Simulation summary

## InN [F-43m], (110) surface, 14.1 Å film
revTPSS results
EA: 4.84 eV
measured: InN (P63mc): electron affinity = 5.8 eV (approximate)